Simulation summary

optB88-vdW run on GaAl5 (P-6m2), (11-20) surface, 5.7 Å film finished: work function = 3.91 eV
PBEsol run on Pd7Ni5, slab model of the (100) surface, t ≈ 11 Å, outermost Ni atoms replaced with Co finished: work function = 5.04 eV
SG4 run on W2C, (11-20) film, about 10 Å thick finished: work function = 3.73 eV
PBEsol run on MgScGa(10-10) surface (P6_3/mmc), 12.3-Å-thick slab finished: work function = 3.86 eV
r2SCAN+SOC run on ZrIn2Ga (I4/mmm), (100) surface, 8.2 Å film finished: work function = 4.27 eV
r2SCAN run on Pd3Ni3Ge2Si(10-10) surface (P-62m), 16.1-Å-thick slab finished: work function = 4.66 eV
SCAN+rVV10 run on ScNi3Ga2 (P63/mmc), (10-10) surface, 3.5 Å film finished: work function = 4.48 eV
BEEF-vdW run on La2RhSn4 (Amm2), (110) surface, 4.8 Å film finished: work function = 3.59 eV
HSEsol run on MgScAu2(11-20) surface (P6_3/mmc), 11.3-Å-thick slab finished: work function = 3.96 eV
PBEsol run on Sc6NiGa5(010) surface (Cmmm), 6.9-Å-thick slab (remark: doubtful: the result may have an error that comes from the set-up or the analysis) finished: work function = 4.21 eV
HSE06 run on MoIr2, (001) film, about 11 Å thick ({0001} on the underlying hexagonal axes), with Co for the outermost Ir (remark: doubtful) finished: work function = 4.24 eV
PBEsol run on SrPdSb(11-20) surface (P6_3/mmc), 6.7-Å-thick slab finished: work function = 3.84 eV
WC run on HfWS4(001) surface (P2_1), 11.7-Å-thick slab finished: work function = 4.72 eV
r2SCAN run on KRh2P2(100) surface (I4/mmm), 7.8-Å-thick slab finished: work function = 4.33 eV
rVV10 run on ZrTeHI (R3m), isolated sheet, thickness of 4 layers (remark: doubtful) finished: work function = 3.10 eV
r2SCAN run on Pt3GeBi5 (P31m), (10-10) surface, 11.4 Å film finished: work function = 4.20 eV